DFT results

| formula | symmetry | system | theory | remark | result |
|---|---|---|---|---|---|
| double perovskite YSr2SbO6 | - | (010)-oriented surface, d_slab = 5.9 Å | HSE06 | - | surface energy σ 1.19 J/m² |
| Ta5Fe | P4/mmm | (101) surface, 9.1 Å film | r2SCAN+rVV10 | - | total magnetic moment per atom 0.15 μ_B/atom |
| AlHg2CuTe3Se | Pc | - | PET-OMat-S (machine-learned potential) | - | polycrystalline shear wave velocity 1.617 km s⁻¹; θD from the mean sound velocity 172.5 K |
| Au3Pd | Pmm2 | neutral H in an interstitial position (H_i), periodic cell with 32 atoms | r2SCAN | - | largest host-atom relaxation distance 0.097 angstrom |
| GaMnTiC | P6_3mc | (10-10)-oriented surface, d_slab = 7.7 Å | MACE-MPA-0 (machine-learned potential) | - | surface energy σ 2.20 J/m² |
| SnAl2Ba3O9 | P-3m1 | - | MACE-MPA-0 (machine-learned potential) | - | c44 61.79 GPa; maximum phonon frequency at Γ (simulation cell) 610.3 cm-1; Poisson's ratio νH in the Hill approximation 0.280; longitudinal sound speed in the polycrystalline material 5.984 km s⁻¹; polycrystalline shear wave velocity 3.310 km s⁻¹; θD from the mean sound velocity 465.4 K |
| InCu2Au | I-4m2 | neutral vacant Au site (Va_Au), supercell size: 36 atoms, reference: pure elements | r2SCAN+SOC | doubtful: it includes the strain energy of another functional's geometry | defect formation enthalpy ΔHf 1.09 eV |
| K2H2MnOF5 | P21/m | - | revPBE0 | not the ground state; doubtful | calculated largest Eg near the Fermi energy 4.066 eV |
| dilithium oxide | P4_2/mnm | (001)-oriented surface, d_slab = 4.6 Å | r2SCAN+D4 | - | ionization potential 4.92 eV |
| Zr2Hf3Se6Te4 | P3m1 | neutral Se antisite on the Te site (Se_Te) (site 1 of 4), supercell size: 45 atoms, reference: pure elements | SevenNet-0 (machine-learned potential) | doubtful: it includes the strain energy of another functional's geometry | defect formation enthalpy ΔHf -0.79 eV |
| GaNiPdBa | R3m | - | rev-vdW-DF2 | - | DOS within ~0.4 eV of EF 0.564 states/eV per atom |
| MoNb4 | I4/m | - | PBEsol | - | DOS within ~0.2 eV of EF 1.118 states/eV per atom |
| Li2RbF3 | I4/mmm | - | r2SCAN | - | unit-cell edge length a 3.850 angstrom; unit-cell parameter c 9.747 angstrom |
| Ru3B | Cmcm | (110) surface, 5.3 Å film | optB88-vdW | - | DOS within ~0.2 eV of EF 1.114 states/eV per atom |
| AgAu5Pd6 | P2/m | (001)-oriented surface, d_slab = 20.6 Å | r2SCAN | - | mean nearest-neighbour (NN) spacing 2.823 angstrom; separation of the film's two opposite outermost atomic planes 18.56 angstrom; closest atom–atom distance 2.812 angstrom |
| Cu3Pd5 | Cmmm | neutral vacant Pd site (Va_Pd) (site 2 of 3), 32-atom supercell, Pd-rich conditions | r2SCAN | - | defect formation enthalpy ΔHf 1.33 eV |